Computed values

PBEsol predicts that PbTe [P6_3/mmc, hexagonal] has a ΔE relative to the B1 phase of 138.8 meV atom⁻¹.